Pt7Ag5 [Pmm2], neutral Pt-on-Ag antisite (next to 5 Ag and 7 Pt), 36-atom cell by PBEsol → average DOS within approximately ±0.4 eV of the Fermi level 0.819 states/eV per atom
Ta2NbW3 [C2/m, #12], point defect Mo_Ta (site 2 of 3), 1 in 12 by r2SCAN → average DOS within approximately ±0.4 eV of the Fermi level 0.660 states/eV per atom
Al3PAs2(100) surface [I-4m2, #119], 6.0 Å film by HSE12 → valence band maximum below the vacuum level 6.0 eV
NaCuS [Cmcm, #63] by HSE06 → theoretical bandgap 1.5 eV